Simulation summary

Calculations on thermal atomic layer deposition of CoSi<sub>2</sub> from CoCl<sub>2</sub> followed by SiH<sub>3</sub>Cl on the mixed Co/Si-terminated CoSi<sub>2</sub>(110) surface (doses: 10 Pa for 2 s then 100 Pa for 10 s, with 5 s purges) with a mean-field microkinetic model on optB88-vdW//rev-vdW-DF2 (worse than guessing on published processes) (remark: this model missed its lab check; growth may be false or begin too cold, as the functionals may put it too far downhill; growth from the precursor alone may be false; some by-products' volatility is assumed; saturation is unsure, as dense layers rebuild the surface; self-limited growth; the amount may depend on the film's assumed reach) yield a net GPC (Co, 100 °C) of 25 atoms/nm² and a net GPC (Si, 100 °C) of 49 atoms/nm².